DFT results

tetragonal Cd2RaP2(1 0 1) surface in I4/mmm, film 12.2 angstroms in thickness by hybrid DFT (HSE06) → computed E_gap 1.18 eV
triclinic Hg4RbCs3 in P1 by DFT (r2SCAN) → D(E) averaged from about 0.4 eV below to about 0.4 eV above EF 0.677 states/eV per atom, ΔH_mix relative to CsHg (P-1) and RbHg (P-1) 1.985 meV per atom
NiTeO in P4/nmm by vdW-DF3-opt2 → D(E) averaged from about 0.4 eV below to about 0.4 eV above EF 0.759 states/eV per atom
hexagonal InPdSr(10-10) surface in P-62m, film 6.5 angstroms in thickness by DFT (r2SCAN) (remark: doubtful) → D(E) averaged from about 0.2 eV below to about 0.2 eV above EF 0.396 states/eV per atom
monoclinic TiHf2S2Se4 in C2/m by PET-OMat-S (machine-learned potential) (remark: doubtful: it includes the strain energy of another functional's geometry) → ΔEf -1.33 eV/atom
RhPtAg in P4/nmm, Cu substituting for Ag, 25% Cu by r2SCAN+SOC → D(E) averaged from about 0.4 eV below to about 0.4 eV above EF 0.896 states/eV per atom
monoclinic Pb7S3Se4 in C2/m, V_Pb^× center (next to 2 S and 4 Se), 28-atom supercell, referenced to the pure elements by DFT (r2SCAN) → formation energy E_f 2.46 eV
trigonal Cu2CaSrP2 in P-3m1 by r2SCAN+rVV10 → D(E) averaged from about 0.2 eV below to about 0.2 eV above EF 0.096 states/eV per atom
tetragonal Zn3Au2Nb(1 0 1) surface in P4/mmm, film 11.1 angstroms in thickness by WC (remark: doubtful: it includes the strain energy of another functional's geometry) → surface energy 1.84 J/m²
monoclinic VB3 in C2/m by DFT (PBEsol) → Debye temperature ΘD from the average sound velocity 1231 K
monoclinic Ca3N2 (tricalcium dinitride) in C2/m, (1 0 0) facet, film 19.4 angstroms in thickness by DFT (PBEsol) → CBM depth below vacuum 1.99 eV
rhombohedral Ga8InZn6 in R-3 by DFT (PBEsol) → cell length a 8.010 angstrom, unit-cell edge length c 14.10 angstrom, density 6.770 g cm⁻³, avg. NN distance rNN 2.646 angstrom, shortest interatomic contact 2.611 angstrom
tetragonal Pd2RhV2 in I4/mmm by r2SCAN+D3(BJ) → D(E) averaged from about 0.2 eV below to about 0.2 eV above EF 0.692 states/eV per atom
triclinic SnCu2SiF12 in P-1 by hybrid DFT (HSE06) → V/N 12.8 A^3/atom
trigonal Ti3Hf3C2N4 in P3m1, W_Hf center (site 3 of 3), 1 of 12 replaced by DFT (r2SCAN) → D(E) averaged from about 0.4 eV below to about 0.4 eV above EF 0.314 states/eV per atom
gupeiite (triiron silicide), In_Si center, In doping level: 25% by mBEEF → D(E) averaged from about 0.4 eV below to about 0.4 eV above EF 0.766 states/eV per atom, DOS spin polarization near EF -40.48 %